First-principles data

Within r2SCAN, K2HF in R-3m is found to have a conduction-band effective mass of 0.59 m₀.
Within r2SCAN+rVV10, CdK6Br8 in Fm-3m is found to have a conduction-band effective mass of 0.52 m₀.
Within r2SCAN, MoO3 in P-1 is found to have a conduction-band effective mass of 0.82 m₀.
Within r2SCAN+rVV10, Sc2GeI2 in R-3m is found to have a conduction-band effective mass of 0.47 m₀.
Within r2SCAN+rVV10, NH4CdBr3 in Pnma is found to have a conduction-band effective mass of 0.34 m₀.
Within r2SCAN, KZnBH4Cl2 in P21/m is found to have a conduction-band effective mass of 0.65 m₀.
Within r2SCAN+U, VMnMg2O6 in P1 is found to have a conduction-band effective mass of 3.20 m₀.
Within r2SCAN+rVV10, C17H17ClN2O in P-1 is found to have a conduction-band effective mass of 9.50 m₀.
C10H26IKN2O6 in P-1 was studied in r2SCAN+rVV10, where its conduction-band effective mass equals 3.90 m₀.
Ga3MnNa3O8 in R-3m was studied in r2SCAN+U, where its conduction-band effective mass equals 1.70 m₀.
Within r2SCAN+rVV10, C2H4Cl2 in Pnma is found to have a conduction-band effective mass of 2.70 m₀.
Within r2SCAN+rVV10, CuInTeS in Cc is found to have a conduction-band effective mass of 0.09 m₀.